crystal, system, theory, remark, thermochemical threshold E_th(0 K) [eV]
gas-phase dissociative ionization e⁻ + Nb(NtBu)F → NbF⁺ + NtBu + 2 e⁻, -, ωB97M-V//ωB97X-D3(BJ), not checked against measurements, 12.42
gas-phase ion-pair formation e⁻ + MoCpCl(CO)3 → MoCpCl(CO)2⁻ + CO⁺ + e⁻, -, r2SCAN-D4//ωB97X-D3(BJ), not checked against measurements, 12.96
the gas-phase ion-pair formation e⁻ + IrCl(PF3) → Ir(PF3)⁺ + Cl⁻ + e⁻, -, ωB97M-V//ωB97X-D3(BJ), not checked against measurements, 8.05
gas-phase dissociative electron attachment e⁻ + GaMe(NMe2) → Ga(NMe2) + CH3⁻, -, B2GP-PLYP-D3(BJ)//ωB97X-D3(BJ), not checked against measurements, 1.11
gas-phase dissociative ionization e⁻ + SiEtF3 → SiF3 + C2H5⁺ + 2 e⁻, -, r2SCAN-D4//ωB97X-D3(BJ), not checked against measurements, 12.11
the gas-phase dissociative electron attachment e⁻ + GeF4(SMe2) → GeF4⁻ + Me2S, -, PBE0-D3(BJ)//ωB97X-D3(BJ), not checked against measurements, -0.98
electron-induced heterolytic cleavage CHBr → CH⁺ + Br⁻ in the gas phase, -, CCSD(T)//ωB97X-D3(BJ), not checked against measurements; a ground state's spin is unsure; spin-contaminated, 10.60
the gas-phase dissociative electron attachment e⁻ + MoO2(OiPr) → MoO(OiPr)⁻ + O, -, ωB97M-V//ωB97X-D3(BJ), not checked against measurements, 5.15
the gas-phase dissociative electron attachment e⁻ + BMe3 → BMe2⁻ + CH3, -, PBE0-D3(BJ)//ωB97X-D3(BJ), not checked against measurements, 4.41
gas-phase ion-pair formation e⁻ + BH(OMe)2 → B(OMe)2⁺ + H⁻ + e⁻, -, CCSD(T)//ωB97X-D3(BJ), not checked against measurements, 9.88
the gas-phase ion-pair formation e⁻ + TaCl4(OH) → TaCl4⁺ + OH⁻ + e⁻, -, ωB97M-V//ωB97X-D3(BJ), not checked against measurements, 9.83
ionizing collision of an electron with a free ScS molecule yielding Sc + S⁺ + 2e, -, CCSD(T)//ωB97X-D3(BJ), not checked against measurements, 15.04
gas-phase dissociative electron attachment e⁻ + tBuBr → CH3CBr(CH2)CH3⁻ (as loosely held pieces) + H, parent molecule: tert-butyl bromide, PBE0-D3(BJ)//ωB97X-D3(BJ), not checked against measurements, 0.92
reaction Sn(SH)2(g) + e⁻ → Sn(SH)⁻(g) + SH(g), -, ωB97M-V//ωB97X-D3(BJ), not checked against measurements, 1.96
gas-phase ion-pair formation e⁻ + AsH(tBu) → As(tBu)⁺ (rearranged) + H⁻ + e⁻, -, B2GP-PLYP-D3(BJ)//ωB97X-D3(BJ), not checked against measurements, 10.15
gas-phase dissociative ionization e⁻ + InMeF2 → InMeF + F⁺ + 2 e⁻, -, B2GP-PLYP-D3(BJ)//ωB97X-D3(BJ), not checked against measurements, 22.09
gas-phase DEA reaction AsCl2Br + e⁻ → AsCl2 + Br⁻, -, B2GP-PLYP-D3(BJ)//ωB97X-D3(BJ), not checked against measurements, -0.67
gas-phase dissociative electron attachment e⁻ + CHCl=CHCl → CHClCCl⁻ (as loosely held pieces) + H, "parent molecule: (Z)-1,2-dichloroethylene", ωB97M-V//ωB97X-D3(BJ), not checked against measurements, 1.71
dissociative ionization of gaseous SiHFI2 into SiHI2 + F⁺ + 2 e⁻ by electron impact, -, PBE0-D3(BJ)//ωB97X-D3(BJ), not checked against measurements, 23.47
the gas-phase dissociative ionization e⁻ + InF3(NHMe2) → InF3⁺ + HNMe2 + 2 e⁻, -, PBE0-D3(BJ)//ωB97X-D3(BJ), not checked against measurements, 14.39
gas-phase ion-pair formation e⁻ + TiF4(OMe2) → TiF3(OMe2)⁺ + F⁻ + e⁻, -, ωB97M-V//ωB97X-D3(BJ), not checked against measurements, 9.05
the gas-phase dissociative electron attachment e⁻ + Zr(SiMe3)Cl3 → ZrCl3 + SiMe3⁻, -, ωB97M-V//ωB97X-D3(BJ), not checked against measurements, 1.51
the gas-phase dissociative ionization e⁻ + CHClBrI → CClBrI⁺ + H + 2 e⁻, -, r2SCAN-D4//ωB97X-D3(BJ), -, 11.39
gas-phase dissociative ionization e⁻ + Fe(C2Me2)(CO)3 → Fe(C2Me2)(CO)2⁺ + CO + 2 e⁻, C2Me2: 2-butyne, ωB97M-V//ωB97X-D3(BJ), not checked against measurements; far from the other functionals, 7.50
gas-phase dissociative electron attachment e⁻ + Si(OH)3(OMe) → Si(OH)3⁻ + OCH3, -, r2SCAN-D4//ωB97X-D3(BJ), not checked against measurements, 3.84
gas-phase dissociative electron attachment e⁻ + SiMe2(OiPr) → SiMe(OiPr) + CH3⁻, -, CCSD(T)//ωB97X-D3(BJ), not checked against measurements, 2.09
gas-phase dissociative electron attachment e⁻ + SiMe → Si + CH3⁻, -, B2GP-PLYP-D3(BJ)//ωB97X-D3(BJ), not checked against measurements, 2.94
reaction SiH2(OH2)(g) + e⁻ → SiH2(g) + H2O⁺(g) + 2e⁻, -, PBE0-D3(BJ)//ωB97X-D3(BJ), not checked against measurements, 13.05
dissociative ionization of gaseous PtOCl into PtO + Cl⁺ + 2 e⁻ by electron impact, -, CCSD(T)//ωB97X-D3(BJ), not checked against measurements; some of this molecule's thresholds have a large triples correction; a ground state's spin is unsure, 16.20
gas-phase dissociative electron attachment e⁻ + SbH2(SiMe3) → SbH(SiMe3) + H⁻, -, CCSD(T)//ωB97X-D3(BJ), not checked against measurements, 2.05
the gas-phase ion-pair formation e⁻ + SnO2 → SnO⁺ + O⁻ + e⁻, -, ωB97M-V//ωB97X-D3(BJ), "not checked against measurements; unsure, as CCSD(T) disagrees", 10.25
gas-phase dissociative ionization e⁻ + Hf(NMe2)2 → Hf(NMe2)⁺ + NMe2 + 2 e⁻, -, CCSD(T)//ωB97X-D3(BJ), not checked against measurements; spin-contaminated, 9.99